Simulation summary

With r²SCAN and r²SCAN+rVV10, we obtain for AlGaTe$_{2}$ in P$\bar{6}$m2, hexagonal a refractive indices for light polarised (across c) of 2.916 and a refractive indices for light polarised (along c) of 2.524. Calculations on MgNbRuIn in F-43m with r2SCAN (remark: signs depend on the cell's orientation) yield a piezoelectric strain coefficient (d14) of -43.9 pC/N. Calculations on holes in the valence band of half-Heusler InLiGe with r²SCAN + SOC (remark: The undoped crystal's own electrons and holes change the coefficient by 10 μV/K or more up to 10¹⁸ per cm³ at 300 K, up to 10¹⁹ at 600 K and up to 10²⁰ at 900 K, and the second set's often at heavier doping and lower temperature too. Those values, of which some even have their sign reversed, hang on the gap, and on giving electrons and holes the same relaxation time. r2SCAN can close a real gap) yield a Seebeck coefficient at 900 K (doping 1e+18 per cm³) of -52 μV/K, a Seebeck coefficient at 900 K (doping 1e+19 per cm³) of 18 μV/K and a Seebeck coefficient at 900 K (doping 1e+20 per cm³) of 174 μV/K. With r2SCAN, we obtain for MgHfO$_{3}$ (magnesium hafnate) in R$\bar{3}$, rhombohedral (at 300 K) a frequency below which heat is carried (50%) of 57 cm-1 and a frequency below which heat is carried (90%) of 174 cm-1.